First-principles data

A Si atom (bonded to 3 O at 1.62 to 1.64 Å and 1 Si at 2.43 Å; 5.8 Å from the defect's centre; 1.4 Å into the amorphous SiO2 from the interface) at a regular Si-Si bond with added H (charge +1; 1.1 Å into the Si from the interface) in a stack of SiO2 on (001) silicon (model 3) was studied in HSE06 ΔSCF (remark: atoms' shifts narrowly missed their lab check; one small model of the interface; the named bond stays whole, and another breaks; the frozen core made Si's shifts 12% too large in test molecules), where its core-level Si 2p binding-energy shift (relative to the same atom without the defect) equals 0.22 eV.
Within ωB97M-V/C-PCM//B3LYP-D4, the solution-phase reaction HF + Si(OH)2(SiH3)2 → SiF(OH)2(SiH3) + SiH4 (solvent: water) (undissociated species, c = 1 mol/L, pure H2O as implicit solvent only) (remark: checked against only a few measurements) is found to have a Gibbs energy of reaction at 25 °C of -165.0 kJ/mol.
AlMe2Cl on clean Cu(111) (molecularly adsorbed at 1.14 per nm²) was studied in rev-vdW-DF2 (remark: the same calculation in r2SCAN+rVV10 missed its lab check; counts from the monomer, though the vapour can be largely dimers), where its adsorption energy (negative if bound) equals -1.02 eV.
Within ωB97M(2)//PBE0-D3(BJ), the gas-phase reaction BiH2(OtBu) → BiH + tBuOH (remark: not checked against measurements; the products need a change of spin) is found to have an activation enthalpy at 298 K (one step) of 145.6 kJ/mol.
Within HSE, near-interface oxygen vacancy in a-SiO2/a-InGaZnO4, structural model 2 (6.6 Å into the amorphous InGaZnO4 from interface 1, total charge +2, reaction: H in the O vacancy + H on a nearby anion → the vacancy + H2) (remark: one path at one site in one model; the end is hardly a minimum; the reactants have a lower arrangement; not checked against measurements) is found to have a reaction energy (final less initial state) of 1.46 eV.
Mn at the Ir/β-Si3N4 coincidence phase boundary, (111) plane of Ir against (0001) plane of β-Si3N4 (most favorable segregation site, 1 solute per 1.60 nm², supercell with 25:3 surface cells, rotation angle 30°, in-plane strains in Si3N4 of 3.2% and 3.2%) was studied in r²SCAN (remark: an idealized interface, with no sites tried inside the Si3N4), where its shortest Mn-N distance from the solute equals 2.23 Å, its shortest Mn-Ir distance from the solute equals 2.61 Å, its Bader charge of the Mn solute equals 1.11 e, its Hirshfeld magnetic moment of the Mn solute equals 3.97 μB and its Voronoi volume of the Mn solute equals 16.1 Å³.
Within ωB97M-V/SMD//B3LYP-D4, INT2 for Si–O bond cleavage in SiF3-OSiH3 (SiO2 cluster model) by aqueous H2PO4⁻ (3 further explicit waters, etchant at 1 mol/L, associative path; at this point: adduct) is found to have a Si-O Wiberg bond order (bond to the leaving group) of 0.54, an intrinsic atomic orbital charge on the central Si of 1.94 e and an intrinsic atomic orbital charge on the leaving O of -1.01 e.
Within rev-vdW-DF2, the band of the antisymmetric Al-F stretch of F bonded to two Al (mixed with the skeletal bend at Al bonded to three F and three O; the higher in wavenumber of 2 such; one mode per cell) on fluorinated α-Al2O3(0001), with 15.3 bridging F per nm² (lateral cell size 1.4 nm²) (remark: not checked against measurements) is found to have an infrared intensity (per cell, field normal to the surface) of 58 km/mol.
Within transition-state theory on rev-vdW-DF2 on r²SCAN+rVV10 geometries, one CO molecule in amorphous carbon hydrogenated to 36 at.% H (model composition C96H54) (remark: not checked against measurements; the glass is a bond-switching model; for the intact gas, which may also react with the glass; uncertain by an order of magnitude or more; a real film may be far more permeable; in some cells a lower path may be missing) is found to have a log10 of the permeability in mol/(m s Pa) (dilute gas, 25 °C, median over 5 cells) of -45.4, a log10 of the permeability in mol/(m s Pa) (dilute gas, 200 °C, median over 5 cells) of -34.4 and a log10 of the permeability in mol/(m s Pa) (dilute gas, 400 °C, median over 5 cells) of -28.7.
Within r²SCAN+rVV10//rev-vdW-DF2, decomposition of adsorbed CCHCHCHC to adsorbed CHCHC and adsorbed CHC on the Rh(211) surface (remark: the same calculation in rev-vdW-DF2 missed its lab check; the slab's lower magnetic state isn't used) is found to have an activation barrier from the adsorbed reactant of 1.15 eV.
a pair of neutral Se and Cd atoms in vacuum (zero of energy at infinitely separated atoms, lowest electronic state obtained) was studied in scalar-relativistic Hartree-Fock (remark: not checked against measurements), where its interaction energy (0.3 Å apart) equals 9905.6 eV, its interaction energy (0.35 Å apart) equals 6676.3 eV, its interaction energy (0.4 Å apart) equals 4729.7 eV, its interaction energy (0.45 Å apart) equals 3346.4 eV, its interaction energy (0.5 Å apart) equals 2389.7 eV and its interaction energy (0.6 Å apart) equals 1324.1 eV.
The band of the antisymmetric N-H stretch of NH2 bonded to Si (one mode per cell) at the reacting site before the step N-MoF5* + N2H4 → N-MoF4(NHNH2)* + HF (earlier: MoF6 binds at N-H and loses F as HF; one surface proton had also moved) on β-Si3N4(0001) with NH2 and NH coverages of 6.0 and 6.0 nm⁻² (lateral cell size 1.5 nm²) was studied in r²SCAN+rVV10 (remark: such values missed their lab check in r2SCAN+rVV10), where its harmonic wavenumber equals 3591 cm-1, its anharmonic wavenumber (Morse estimate) equals 3433 cm-1 and its harmonic wavenumber with D in place of H equals 2646 cm-1.
Within GGA-PBEsol, randomly distributed Ni vacancies in nickel monosilicide (#62) (defect-to-lattice-site ratio 12.0:100, corresponding to 24% of the nickel positions) (remark: a cell changed shape, which a film might not allow) is found to have a density of states at the Fermi level of 0.30 states/(eV atom).
Within GGA-PBEsol, t-Hf0.5Zr0.5O2:Ba (P42/nmc) with 6.25% Ba on the cation sublattice and 3.12% charge-compensating V_O on the O sublattice (in-plane lattice fixed to the polar phase's (111) plane at +2% biaxial strain, most stable orientation of this phase, one Hf15Zr15Ba2O62 special quasirandom structure) (remark: not checked against measurements; the tetragonal cell is distorted, and is tetragonal only on average) is found to have a shortest edge of the pseudocubic cell of 5.141 Å, a middle edge of the pseudocubic cell of 5.175 Å and a longest edge of the pseudocubic cell of 5.237 Å.
Within ωB97M-V/SMD//B3LYP-D4, the second transition state in the aqueous cleavage of the Si-H bond of Si(OSiH3)3-H (a cluster model of silicon's native oxide) by two HF (3 further explicit waters, etchant at 1 mol/L, its parts already together, associative path; at this point: Si-H breaks and 2 H transfers) is found to have a Si-H Wiberg bond order (bond to the leaving group) of 0.34, an intrinsic atomic orbital charge on the central Si of 1.83 e and an intrinsic atomic orbital charge on the leaving H of -0.24 e.
Within GGA-PBEsol, carbon (#227) (under (110)[1-10] shear, all other stress components relaxed) (remark: not checked against measurements; another distortion may set in much earlier) is found to have an engineering shear strain at the peak stress of 42 %.
the gas-phase dissociation GaMeF → GaMe + F was studied in PBE0-D3(BJ)//ωB97X-D3(BJ) (remark: not checked against measurements), where its bond dissociation energy at 0 K equals 4.01 eV.
Within rev-vdW-DF2, H transfer from adsorbed H2O to adsorbed acac, giving Hacac* + OH*, on Ru(0001) (Hacac: acetylacetone (enol), acac: acetylacetonate) (remark: this method missed its lab check) is found to have an activation barrier from the separately adsorbed reactants of 0.18 eV.
gaseous GeH2Me2 (name: dimethylgermane) was studied in r²SCAN-D4//ωB97X-D3(BJ) (remark: not checked against measurements), where its vertical ionization energy equals 10.44 eV and its adiabatic ionization energy equals 9.44 eV.
Within r²SCAN, boron substituted for silicon at the (101) twin boundary in C54-structured TiSi2 (area per solute 0.80 nm², axis convention a < b < c) (remark: not checked against measurements; the host has moments that may be an artifact) is found to have a Rice-Wang change in the work of separation per solute atom (negative if embrittling) (solute at its most stable site on either fracture surface) of -0.71 eV, a change in the work of separation per area (solute at its most stable site on either fracture surface) of -0.14 J/m² and a free-surface segregation energy from a substitutional site in bulk TiSi2 (negative if bound) (solute at its most stable site on either fracture surface) of -1.47 eV.
polar orthorhombic HfO2 (No. 29) with 6.25% of the anions replaced by N and 3.12% of the O sites vacant to balance charge (uniform P → −P switching, O through the cation planes via Pbcm, unstressed Hf32O58N4 cell) was studied in r²SCAN+rVV10, where its mean travel of the anions relative to the cations equals 0.784 Å and its effective charge of an anion over its travel equals -2.10 e.
the aqueous cleavage of the Ta-O bond of TaO(OH)2-OTaO(OH)2 (a cluster model of Ta2O5) by NH2OH (by its O) (3 further explicit waters, etchant at 1 mol/L, a path on which the metal first binds the new group) was studied in ωB97M-V/C-PCM//B3LYP-D4 (remark: this method missed its lab check; the change with temperature is unreliable; the metal has fewer neighbors than in many solids, so may react far more easily than its film; the metal may hold too few waters; ωB97M-V's barriers on metals are below measured ones; forms with a further bridge, which can be much lower, were left out), where its log10 of the Eyring rate per bond in s⁻¹ (80 °C, 1 mol/L of etchant) equals 1.5.
An O atom (neighbours Ga at 1.86 Å (which has 4 O), Zn at 2.03 Å (4 O), Zn at 2.07 Å (4 O), In at 2.30 Å (4 O); 2.62 Å from the defect) at an O vacancy (charge 0; the missing O was bonded to 1 In, 1 Ga and 2 Zn; nearest metals Ga at 1.6 Å, In at 1.7 Å, Zn at 2.4 Å, Zn at 2.5 Å and Zn at 3.5 Å) in non-crystalline In–Ga–Zn oxide with [In]:[Ga]:[Zn] = 4:1:1 was studied in r²SCAN (remark: not checked against measurements; a learned potential made the glass; with the core hole its sign may differ), where its initial-state O 1s binding-energy shift (relative to its element's mean in the defect-free film) equals 0.43 eV and its initial-state O 1s binding-energy shift (relative to the same atom without the defect) equals 0.70 eV.
A surface O atom (bonded to H and Zn, and to Zr of the adsorbate; donating an H bond to O; 0.5 Å above the adsorbate-free surface's top heavy atom) beside the adsorbed product of the step O-H* + Zr(NMe2)4 → O-Zr(NMe2)3* + HNMe2 on hydroxylated wurtzite ZnO(0001) with a bridging OH density of 5.6 × 10¹⁴ cm⁻² (adsorbed at an areal density of 0.92/nm²) was studied in PBEsol ΔSCF on r²SCAN+rVV10 geometries (remark: its lab check passed, but had no case like this; the slab has an unscreened polarization field; the slab's own field lowers the top's lines by roughly 0.2 eV against the substrate's; the product may have lower forms), where its core-level O 1s binding energy (from the vacuum level of the adsorbate-free surface, calibrated to one measured line) equals 534.29 eV and its core-level O 1s binding-energy shift (relative to the substrate's own line) equals 0.77 eV.
Within HSE06 ΔSCF on r²SCAN geometries, the complex formed by Li incorporated on the Zn sublattice and F incorporated on the O sublattice in indium gallium zinc oxide (#10) (Ga and Zn ordered in rows, charge 0, on the O site with 1 Zn at 1.98 Å and 3 In at 2.15 to 2.17 Å, atom: O with 2 Ga at 1.87 Å, 1 Li at 1.97 Å and 1 Zn at 2.28 Å, 2.0 Å from the defect) (remark: such values missed their lab check) is found to have a core-level O 1s binding-energy shift (relative to the same site in the perfect crystal) of -0.50 eV and a core-level O 1s binding-energy shift (relative to the mean over O's sites in the perfect crystal) of -0.23 eV.
Within vdW-DF2, CF2 adsorbed on TiN(111), with a full layer of O in the places of the next N (coverage 1.08 per nm², intact) (remark: an idealized termination) is found to have a shortest bond from adsorbate C to surface Ti of 2.13 Å.
the gas-phase DEA reaction FeCl(CO)3 + e⁻ → Fe(CO)3 + Cl⁻ was studied in r²SCAN-D4//ωB97X-D3(BJ) (remark: not checked against measurements; a ground state's spin is unsure), where its thermochemical threshold energy at 0 K equals -0.12 eV.
Within r²SCAN, an O atom (bonded to 3 In; 2.88 Å from the defect) at interstitial H (charge -1; as a hydroxyl; nearest metals In at 2.5 Å, In at 2.8 Å, In at 2.8 Å, In at 3.1 Å and In at 3.4 Å) in non-crystalline In-Zn oxide of metal composition In:Zn = 2:1 (remark: not checked against measurements; a learned potential made the glass; metals trap two of the electrons, and in HSE06 such forms are almost never as stable as charge +1; includes a lasting rearrangement of the glass; without the cell's charged background, about 0.2 eV higher per unit of positive charge; with the core hole its sign may differ) is found to have an initial-state O 1s binding-energy shift (relative to its element's mean in the defect-free film) of -0.30 eV and an initial-state O 1s binding-energy shift (relative to the same atom without the defect) of -0.11 eV.
Ir grown on Ir(111) by thermal ALD from consecutive (EtCp)Ir(CO)2, O2 and H2 pulses (doses: 10 Pa for 2 s then 100 Pa for 10 s then 100 Pa for 10 s, with 5 s purges) was studied in a mean-field microkinetic model on optB88-vdW//rev-vdW-DF2 (worse than guessing on published processes) (remark: this model missed its lab check; the precursor already loosens a ligand as it lands; the model has no sink for the precursor's carbon, so any that stays limits growth; unlimited, CVD-like growth from an endless supply of gas, with solid C favoured; the outcome rests on a by-product's vapour pressure, which is very unsure), where its net Ir growth per cycle (400 °C) equals 300 atoms/nm².
Si on the Ru site at the Σ3 (111)[1-10] symmetric tilt grain boundary of CsCl-type RuAl (solute coverage 6.49 atoms/nm²) was studied in r²SCAN, where its shortest Si-Ru distance equals 2.30 Å, its shortest Si-Al distance equals 2.62 Å, its Bader charge of the Si solute equals -0.58 e and its expansion normal to the boundary, relative to the clean one equals 0.11 Å.
P21/c HfO2 co-doped with 3.12% La on the cation sublattice and 1.56% F on the anion sublattice (zero pressure, one Hf31LaO63F SQS) was studied in HSE (remark: not checked against measurements), where its calculated band gap (counting any defect levels) equals 5.74 eV.
Within HSE06 ΔSCF on r²SCAN+rVV10 geometries, a Cl atom (in ClMoO2; bonded to Mo) of the adsorbed product of the step MoO2Cl2 → MoO2Cl* + Cl* on clean (10-10) surface of AlN (adsorbed at an areal density of 1.08/nm²) (remark: not checked against measurements; the product may have lower forms) is found to have a core-level Cl 2p3/2 binding-energy shift (relative to Cl bonded to Mo in gaseous MoO2Cl2) of -2.90 eV.